According to transition-state theory on r2SCAN+rVV10, the reaction O-H* + HfCl4 → O-HfCl3* + HCl at a full inhibitor layer of butyl(dimethylamino)dimethylsilane (bound by SiMe2(nBu)(NMe2) + H* → SiC6H15* + C2H7N; 2.5 per nm²), less one molecule per cell, on OH-terminated amorphous HfO2 (6.7 OH nm⁻²) (1.19 nm² supercell, gas pressure 10 Pa) (remark: not checked against measurements; one patch of a glass that a learned potential made; with estimated vibrations) has a log10(r_net / s⁻¹) per site at 150 °C, competing reactions neglected of 0.0, a log10(r_net / s⁻¹) per site at 250 °C, competing reactions neglected of 2.5 and a log10(r_net / s⁻¹) per site at 350 °C, competing reactions neglected of 3.6.
At the transition-state theory on rev-vdW-DF2//r2SCAN+rVV10 level, the reaction [C4H9S]* + Ru(EtCp)2 → EtCp* + [C4H9S]Ru(EtCp) (Ru(EtCp)2 = bis(ethylcyclopentadienyl)ruthenium) at a full inhibitor layer of butanethiol (bound by BuSH + NH2* → C4H9S* + NH3; 3.4 per nm²), less one molecule per cell, on Si(100)-(2×1):NH2,H (one pair per dimer, NH2 confined to one side of the dimer row) (1.18 nm² supercell, gas pressure 10 Pa) (remark: not checked against measurements; a higher saddle may lie on the way; crowded by its periodic images; from a constrained structure, not a true saddle; with estimated vibrations) shows a log10(r_net / s⁻¹) per site at 150 °C, competing reactions neglected of -36.2, a log10(r_net / s⁻¹) per site at 250 °C, competing reactions neglected of -29.9 and a log10(r_net / s⁻¹) per site at 350 °C, competing reactions neglected of -25.6.
At the transition-state theory on optB88-vdW//r2SCAN+rVV10 level, the reaction Ru(tmm)(CO)3 → C7H5O3Ru* + H* (by C-H scission; Ru(tmm)(CO)3 = tricarbonyl(trimethylenemethane)ruthenium) at a full inhibitor layer of pinacolborane (bound by HBpin → BC6H12O2* + ½ H2; 2.5 per nm²) on clean Ru(0001) surface (1.57 nm² supercell, gas pressure 10 Pa) (remark: not checked against measurements; assumes that the H is carried off; from a constrained structure, not a true saddle; the inhibitors move aside, over an unknown barrier; the top may be a constrained point on the way into the layer; with estimated vibrations) shows a log10(r_net / s⁻¹) per site at 150 °C, competing reactions neglected of -19.7, a log10(r_net / s⁻¹) per site at 250 °C, competing reactions neglected of -16.2 and a log10(r_net / s⁻¹) per site at 350 °C, competing reactions neglected of -13.9.
According to transition-state theory on r2SCAN+rVV10, the reaction Ru(CO)3(dmbd·H)* + H2 → RuH(CO)3* + dmbd·H2 on amorphous WO3 with 4.1 OH per nm² (a model of tungsten's native oxide), carrying the product of O-H* + Ru(dmbd)(CO)3 → O-Ru(CO)3(dmbd·H)* (1.46 nm² cell, gas at 10 Pa) (remark: not checked against measurements; a higher saddle may lie on the way; one patch of a glass that a learned potential made) has a log10(r_net / s⁻¹) per site at 150 °C, competing reactions neglected of -9.0, a log10(r_net / s⁻¹) per site at 250 °C, competing reactions neglected of -6.5, a log10(r_net / s⁻¹) per site at 350 °C, competing reactions neglected of -4.8 and a log10(r_net / s⁻¹) per site at 450 °C, competing reactions neglected of -3.6.
According to transition-state theory on r2SCAN+rVV10, the reaction Mo(PhEt)2 → Mo(PhEt)* + PhEt (Mo(PhEt)2 = bis(ethylbenzene)molybdenum) on SiOCH model surface of methylated a-SiO2 (2.8 Si-CH3/nm², 1.4 OH/nm²) (1.45 nm² supercell, gas pressure 10 Pa) (remark: this method missed its lab check on sticking probabilities; a higher saddle may lie on the way; a lower path may exist; an approximate top, which may be no true saddle; one patch of a glass that a learned potential made; the saddle covers only part of the step; the saddle may be that of another motion; the slab may have a lower form) has a log10(r_net / s⁻¹) per site at 150 °C, competing reactions neglected of -21.6, a log10(r_net / s⁻¹) per site at 250 °C, competing reactions neglected of -16.8, a log10(r_net / s⁻¹) per site at 350 °C, competing reactions neglected of -13.9 and a log10(r_net / s⁻¹) per site at 450 °C, competing reactions neglected of -12.0.
According to transition-state theory on optB88-vdW//r2SCAN+rVV10, the reaction C2F3O2* + H2O → CF3COOH + OH* at a full inhibitor layer of CF3COOH (bound by CF3COOH → C2O2F3* + ½ H2; 6.1 per nm²) on clean Cu(111) surface (1.48 nm² supercell, gas pressure 10 Pa) (remark: r2SCAN+rVV10 missed its lab check on layers' densities and losses; includes a rearrangement of the surface) has a log10(r_net / s⁻¹) per site at 150 °C, competing reactions neglected of -1.2, a log10(r_net / s⁻¹) per site at 250 °C, competing reactions neglected of 0.1, a log10(r_net / s⁻¹) per site at 350 °C, competing reactions neglected of 0.6 and a log10(r_net / s⁻¹) per site at 450 °C, competing reactions neglected of 0.7.
At the transition-state theory on rev-vdW-DF2//r2SCAN+rVV10 level, the reaction Mo(cht)(CO)3 → C10H7MoO3* + H* (by C-H scission, on the surface's metal atoms; Mo(cht)(CO)3 = tricarbonyl(cycloheptatriene)molybdenum) at a full inhibitor layer of aniline (bound by aniline → C6H6N* + ½ H2; 4.5 per nm²) on bare TiN(100) (1.78 nm² cell, gas at 10 Pa) (remark: not checked against measurements; from a constrained structure, not a true saddle; other bonds change too; the final products' energy is unknown; with estimated vibrations) shows a log10(r_net / s⁻¹) per site at 150 °C, competing reactions neglected of -54.1, a log10(r_net / s⁻¹) per site at 250 °C, competing reactions neglected of -44.4 and a log10(r_net / s⁻¹) per site at 350 °C, competing reactions neglected of -37.7.
According to transition-state theory on rev-vdW-DF2//r2SCAN+rVV10, the reaction C6H6N* + H* → aniline at a full inhibitor layer of aniline (bound by aniline + OH* → C6H6N* + H2O; 4.9 per nm²) on hydroxyl-covered wurtzite ZnO(0001) (bridging OH coverage 5.6 nm⁻²) (slab cell with a surface area of 1.44 nm²) (remark: r2SCAN+rVV10 missed its lab check on layers' densities and losses; the initial surface has a lower form; the loss may only thin the layer; the polar slab has an unscreened field) has a log10(r_net / s⁻¹) per site at 150 °C, competing reactions neglected of -5.4, a log10(r_net / s⁻¹) per site at 250 °C, competing reactions neglected of -1.9, a log10(r_net / s⁻¹) per site at 350 °C, competing reactions neglected of 0.5 and a log10(r_net / s⁻¹) per site at 450 °C, competing reactions neglected of 2.2.
At the transition-state theory on rev-vdW-DF2//r2SCAN+rVV10 level, the reaction MoCl5 → MoCl4* + Cl* at a full inhibitor layer of aniline (bound by aniline → C6H6N* + ½ H2; 3.9 per nm²), less one molecule per cell, on O-precovered Mo(110) (θ = 0.5 ML, threefold hollows, 2×1 structure) (1.82 nm² supercell, gas pressure 10 Pa) (remark: not checked against measurements; the adsorbed precursor is ionized, so this holds only at about one per cell; the product can fall back, so it assumes a further step that takes 1 s; with estimated vibrations) shows a log10(r_net / s⁻¹) per site at 250 °C, competing reactions neglected of -0.1, a log10(r_net / s⁻¹) per site at 400 °C, competing reactions neglected of -3.2 and a log10(r_net / s⁻¹) per site at 550 °C, competing reactions neglected of -5.1.
According to transition-state theory on rev-vdW-DF2//r2SCAN+rVV10, the reaction [C4H9S]* + Si(OH)(OtBu)3 → OH* + [C4H9S]Si(OtBu)3 (Si(OH)(OtBu)3 = tris(tert-butoxy)(hydroxy)silane) at a full inhibitor layer of butanethiol (bound by BuSH → C4H9S* + ½ H2; 6.1 per nm²), less one molecule per cell, on clean W(110) surface (1.48 nm² supercell, gas pressure 10 Pa) (remark: not checked against measurements; a surface atom is drawn up, over an unknown barrier; an inhibitor lifts off the surface, over an unknown barrier; from a constrained structure, not a true saddle; the final products' energy is unknown; the reference layer relaxed to a lower form; with estimated vibrations) has a log10(r_net / s⁻¹) per site at 150 °C, competing reactions neglected of -106.7, a log10(r_net / s⁻¹) per site at 250 °C, competing reactions neglected of -87.2 and a log10(r_net / s⁻¹) per site at 350 °C, competing reactions neglected of -73.9.
At the transition-state theory on rev-vdW-DF2//r2SCAN+rVV10 level, the reaction [C4H9S]* + HfCl4 → Cl* + [C4H9S]HfCl3 at a full inhibitor layer of butanethiol (bound by BuSH → C4H9S* + H*; 3.6 per nm²), less one molecule per cell, on unpassivated (111)-oriented CoSi2 with a terminal Si-Co-Si trilayer (1.10 nm² supercell, gas pressure 10 Pa) (remark: not checked against measurements; with estimated vibrations) shows a log10(r_net / s⁻¹) per site at 150 °C, competing reactions neglected of -7.0, a log10(r_net / s⁻¹) per site at 250 °C, competing reactions neglected of -4.5 and a log10(r_net / s⁻¹) per site at 350 °C, competing reactions neglected of -2.9.
According to transition-state theory on HSE06-D3(BJ)//r2SCAN+rVV10, the reaction Mo(C6H6)2 → C12H11Mo* + H* (by C-H scission, and then H2O leaves to the gas, taking the surface's OH with it) on amorphous MoO3, OH coverage 4.1 nm⁻² (native MoOx model) (1.46 nm² supercell, gas pressure 10 Pa) (remark: r2SCAN+rVV10 missed its lab check on sticking probabilities; a higher saddle may lie on the way; a lower path may exist; a structure isn't fully relaxed; an upper limit; its electronic state is in doubt; one patch of a glass that a learned potential made; other bonds change too; the path was followed in a higher electronic state) has a log10(r_net / s⁻¹) per site at 150 °C, competing reactions neglected of 3.0, a log10(r_net / s⁻¹) per site at 250 °C, competing reactions neglected of 4.1, a log10(r_net / s⁻¹) per site at 350 °C, competing reactions neglected of 4.1 and a log10(r_net / s⁻¹) per site at 450 °C, competing reactions neglected of 4.1.
At the transition-state theory on rev-vdW-DF2//r2SCAN+rVV10 level, the reaction [C4H9S]* + Ru(tmm)(CO)3 → [C4H9S]Ru(tmm)(CO)2* + CO (Ru(tmm)(CO)3 = tricarbonyl(trimethylenemethane)ruthenium) at a full inhibitor layer of butanethiol (bound by BuSH + OH* → C4H9S* + H2O; 5.7 per nm²), less one molecule per cell, on wurtzite CoO(0001) with 5.7 bridging OH per nm² (a model of native cobalt oxide) (1.40 nm² supercell, gas pressure 10 Pa) (remark: not checked against measurements; from a constrained structure, not a true saddle; the final products' energy is unknown; this method nearly closes the oxide's gap; with estimated vibrations) shows a log10(r_net / s⁻¹) per site at 150 °C, competing reactions neglected of -49.9, a log10(r_net / s⁻¹) per site at 250 °C, competing reactions neglected of -40.5 and a log10(r_net / s⁻¹) per site at 350 °C, competing reactions neglected of -34.1.
According to transition-state theory on HSE06-D3(BJ)//r2SCAN+rVV10, the reaction Ge-H* + HfCl4 → Ge-Cl* + HfHCl3 on H-capped germanium (100)-(2×1) surface, one H on each atom of the dimers (1.28 nm² supercell, gas pressure 10 Pa) (remark: r2SCAN+rVV10 missed its lab check on sticking probabilities) has a log10(r_net / s⁻¹) per site at 150 °C, competing reactions neglected of -9.4, a log10(r_net / s⁻¹) per site at 250 °C, competing reactions neglected of -6.7, a log10(r_net / s⁻¹) per site at 350 °C, competing reactions neglected of -4.9 and a log10(r_net / s⁻¹) per site at 450 °C, competing reactions neglected of -4.0.
According to transition-state theory on r2SCAN+rVV10, the reaction Ru(EtCp)2 → Ru(EtCp)* + EtCp* (Ru(EtCp)2 = bis(ethylcyclopentadienyl)ruthenium) at a full inhibitor layer of trimethoxy(propyl)silane (bound by Si(nPr)(OMe)3 → SiC6H15O3* + ½ H2; 1.4 per nm²) on clean Co(0001) surface (1.47 nm² supercell, gas pressure 10 Pa) (remark: not checked against measurements; from a constrained structure, not a true saddle; the product can fall back, so it assumes a further step that takes 1 s; with estimated vibrations) has a log10(r_net / s⁻¹) per site at 150 °C, competing reactions neglected of -2.6, a log10(r_net / s⁻¹) per site at 250 °C, competing reactions neglected of -4.4 and a log10(r_net / s⁻¹) per site at 350 °C, competing reactions neglected of -5.8.
At the transition-state theory on r2SCAN+rVV10 level, the reaction C4H11O3Si* + H2 → Si(nBu)(OH)3 + H* at a full inhibitor layer of butyltrihydroxysilane (bound by Si(nBu)(OH)3 + NH2* → SiC4H11O3* + NH3; 3.4 per nm²) on amorphous Si3N4 surface with 4.3 NH2 nm⁻² and 4.3 NH nm⁻² (1.16 nm² supercell, gas pressure 10 Pa) (remark: this method missed its lab check on layers' densities and losses; its edge-sharing tetrahedra may be unusually reactive; one patch of a glass that a learned potential made; the slab has a lower form) shows a log10(r_net / s⁻¹) per site at 150 °C, competing reactions neglected of -31.7, a log10(r_net / s⁻¹) per site at 250 °C, competing reactions neglected of -25.2, a log10(r_net / s⁻¹) per site at 350 °C, competing reactions neglected of -20.8 and a log10(r_net / s⁻¹) per site at 450 °C, competing reactions neglected of -17.6.